- Rh2BaSi9 (#15): HSEsol formation enthalpy -0.50 eV per atom
- La3VO6 (Cmc21): r²SCAN+U bulk modulus B 120 GPa
- NiZr2Ge2 (#12): DFT-r2SCAN volumetric mass density 7.62 g/cm3, decomposition energy ΔEd (compound minus competing phases) 18 meV/atom, cohesive energy 5.60 eV per atom, electronic DOS g(EF) 0.58 per eV per atom
- CuTi3N (#63), (023) surface: DFT-r2SCAN surface formation energy 2.31 J m-2
- CuZn2AlSe4 (I-4): r²SCAN+rVV10 modulus of rigidity 30 GPa, modulus of elasticity 80 GPa
- LiKF2 (#129): DFT-HSE06 calculated direct gap Eg^dir 9.28 eV
- SrLiAs (#62), (210) surface: DFT-r2SCAN IP 3.86 eV
- AlFe2B2 MAB phase, (111) surface: RPBE H adsorption energy (RPBE) -0.351 eV
- CdMgSi2P4 (#82), H interstitial defect (H_{i}): r²SCAN, against HSE06's band edges defect donor level below the conduction band edge 0.54 eV, min(ET − EV, EC − ET) for the deepest defect level 0.54 eV, defect acceptor level above the valence band edge 1.57 eV, E_f(H_i⁺, EF = E_VBM) 0.31 eV
- Al5ZnHf2 (#55): DFT-r2SCAN formation enthalpy -0.42 eV per atom
- Fe3CuN (Pm-3m), (100) surface: RPBE N adsorption energy (RPBE) -0.49 eV, difference in energy of adsorption (H minus N) at the GGA-RPBE level -0.166 eV
- AgYSe2 (#19), (011) surface: DFT-r2SCAN surface formation energy 0.53 J m-2
- Pb3O2Br2 (#12): DFT-HSE06 calculated E_gap 2.34 eV
- In3Ru (#136), (111) surface: r²SCAN+rVV10 electron affinity (semilocal DFT) 4.04 eV, E_vac − E_VBM (semilocal DFT) 4.30 eV
- Sn3AgK (#107), (110) surface: r²SCAN+rVV10 electron work function 3.70 eV
- Nb3TaTe8 (#187): r²SCAN+rVV10 formation enthalpy -0.51 eV per atom
- ZnMg2O3 (#71), (130) surface: the study of adsorption in HSE06 (starting from r²SCAN's structures) E_ads of H2O (HSE06) -0.49 eV
- AlInAg2Se4 (#82): HSEsol calculated direct gap Eg^dir 1.53 eV, calculated band gap including spin-orbit coupling 1.47 eV, volumetric mass density 5.47 g/cm3, decomposition energy ΔEd (compound minus competing phases) 1 meV/atom
- Sc3RbTe4 (#194), (0001) surface: DFT-r2SCAN electron work function 1.85 eV
- Ti4GaN3 (#194): DFT-r2SCAN bulk modulus B 217 GPa
- ScNaTe2 (#166): r²SCAN+rVV10 bulk modulus B 37 GPa
- ScTe (#194): r²SCAN+rVV10 formation enthalpy -1.34 eV per atom
- FeSb2O6 (#136): DFT-r2SCAN calculated E_gap 0.00 eV
- Cu4Sc3Ge4 (#71), (121) surface: DFT-r2SCAN (remark: on (121), C next to Sc, H to Cu and Sc) dissociation barrier of adsorbed CH4 (r2SCAN) 1.34 eV, CH4 dissociation barrier starting from the gas-phase molecule at the r2SCAN level 1.096 eV, DFT-r2SCAN transition-state energy for bond cleavage in CH4 1.10 eV